crystal; system; method; mean Si–O bond distance across the interface between added atoms and substrate [Å]
MnP-structured PdSi(010) with 1 O adatom/cell; 137 Å² surface supercell; DFT-r2SCAN; 1.70